formula, case, functional, remark, adsorption energy (negative if bound) [eV]
Ru(chd)(CO)3 adsorbed on Ru(10-15) precovered with 11.8 H per nm², "1.69 nm² cell, chd: 1,3-cyclohexadiene", optB88-vdW//rev-vdW-DF2, the same calculation in rev-vdW-DF2 missed its lab check on clean surfaces; an adsorbed state may be short-lived, -2.13
Al(CH3)3 adsorbed on Al-terminated RuAl(100) precovered with 3.1 (Cp) per nm², lateral cell area: 1.61 nm², RPBE//rev-vdW-DF2, the same calculation in rev-vdW-DF2 missed its lab check on clean surfaces, 0.12